DFT results

Al adatom on Ru(0001) / rev-vdW-DF2 (remark: this method missed its lab check) / formation energy with solid elemental Al as reference -0.83 eV